Simulation summary

1. La2Zr2O7 (Fd-3m), Zr(i) center, at the defect's most favorable μ limit: r2SCAN with HSE06 band edges (remark: further charges may be stable) formation energy in the -2 charge state with the Fermi level at the valence band maximum 12.40 eV
2. CaCuAs (P6_3/mmc), (0001) facet, terminated by a half layer of Ca, with CuAs beneath: r2SCAN (remark: The ionisation energy lies outside the usual range, so it may be wrong) surface energy γ 1.11 J/m^2
3. Ge2Te2S (Cmc21), (150) surface, ending in Ge2TeS over 2 Te: r2SCAN+rVV10 outward shift δz of outer S atoms with respect to mid-slab -0.10 angstrom, outward shift δz of outer Te atoms with respect to mid-slab 0.33 angstrom
4. Ba2Si (Pnma), (101) surface, ending in Ba over Si, from the bulk band edges: HSE06 electron affinity χ 1.99 eV
5. BaMn2Ge2 (I4/mmm), (1 0 1) facet, Ge-terminated, with Mn beneath: r2SCAN vacuum work function 4.47 eV
6. KBaYSi2O7 (P2_1/c), V(Ba) center, at the defect's most favorable μ limit: r2SCAN with HSE06 band edges (remark: further charges may be stable) formation energy in the +2 charge state with the Fermi level at the valence band maximum 4.89 eV, formation energy in the +1 charge state with the Fermi level at the valence band maximum 4.37 eV, formation energy in the 0 charge state with the Fermi level at the valence band maximum 4.50 eV, formation energy in the -1 charge state with the Fermi level at the valence band maximum 4.58 eV, formation energy in the -2 charge state with the Fermi level at the valence band maximum 6.29 eV
7. CaPbF6 (Fm-3m), Sb(Pb) center: r2SCAN with HSE06 band edges (remark: further charges may be stable) N_unpaired (q = +1) 0.00, N_unpaired (q = 0) 1
8. Dy3SnC (Pm-3m), (1 1 1) facet, Dy3Sn-terminated, with C beneath: r2SCAN vacuum work function 3.58 eV